Compound, System, Functional, Remark, Atomic s spin population ρ_s in the PAW sphere [electrons], α minus β p-electron population in the atom's PAW sphere [electrons], d spin density integrated over the atom's PAW sphere [electrons]
a-InGaZnO4 model prepared by cooling at 270 K/ps, "Zn atom (neighbours O at 1.93, 1.94 and 2.01 Å; nearest metal Ga at 2.71 Å; 2.25 Å from the defect) at an O vacancy holding one H (charge 0; as H on metal; the missing O was bonded to 1 In, 1 Ga and 1 Zn; nearest metals Ga at 1.3 Å, Zn at 2.2 Å, In at 2.3 Å, In at 3.1 Å and Ga at 3.5 Å)", DFT (r2SCAN), a learned potential made the glass; it may ionize in a larger cell; this form is never the stable one in HSE06, 0.026, 0.035, 0.019